Computed values

polar o-ZrO2 with 6.25% of the cations replaced by Sn, single-domain (001) epitaxial film at -2% in-plane biaxial strain, single Zr30Sn2O64 SQS, 1 ∥ long axis, 3 ∥ polarization defined relative to the fluorite phase | r2SCAN+rVV10 (remark: not checked against measurements) | effective piezoelectric coefficient d33,f of a clamped film along the film normal: -2.86 pm/V
the gas-phase dissociative ionization e⁻ + CoCp(CO)(SMe2) → CoCp(SMe2)⁺ + CO + 2 e⁻ | r2SCAN-D4//ωB97X-D3(BJ) (remark: not checked against measurements; a ground state's spin is unsure) | 0 K thermochemical threshold energy: 7.99 eV
amorphous In-Ga oxide (In:Ga = 1:2), O atom (neighbours Ga at 1.85 Å (which has 4 O), Ga at 1.89 Å (4 O), Ga at 1.96 Å (5 O)), defect-free, quenched sample 2, 1 eV broadening, energy scale calibrated to ZnO's measured peak | r2SCAN with a full core hole (remark: not checked against measurements; a learned potential made the glass) | σ_peak (O K-edge absorption, 1st of 4 peaks): 0.97 Mb | σ_peak (O K-edge, 2nd of 4 peaks): 0.88 Mb | oxygen K-edge X-ray absorption cross section at peak 3 of 4: 0.87 Mb | σ_peak (O K-edge, peak 4 of 4): 0.75 Mb
pristine TiN(100), C atom (bonded to 3 H and N; one of 8 alike) of intact adsorbed Zr(NMe2)4, coverage = 0.86/nm2 | r2SCAN ΔSCF on r2SCAN+rVV10 geometries (remark: not checked against measurements) | initial-state part of the C 1s shift (relative to C bonded to 3 H and N in gaseous Zr(NMe2)4, a mean over 8 such atoms, after adding the adsorbate-free surface's work function): 0.40 eV